Calculated properties

According to r2SCAN+rVV10, a wurtzite Al0.67Sc0.33N(0001) capacitor with Ru(0001) electrodes under short-circuit boundary conditions (8 cation planes thick, ordered alloy with zigzag chains of the rarer cation, hcp Ru strained to fit the film, abrupt single-domain model, with 1/3 N added for each outermost cation at its top interface, polarized away from the top interface, at the interface that the polarization points away from) (remark: not checked against measurements) has a N(film)–Ru(electrode) contacts per unit interface area of 21.7 per nm², a shortest distance from a film nitrogen atom to an electrode ruthenium atom of 1.87 Å, a mean separation of film N and electrode Ru atoms in contact across the interface of 2.14 Å, a Sc(film)–Ru(electrode) contacts per unit interface area of 14.5 per nm², a shortest distance from a film scandium atom to an electrode ruthenium atom of 2.88 Å and a mean separation of film Sc and electrode Ru atoms in contact across the interface of 3.36 Å.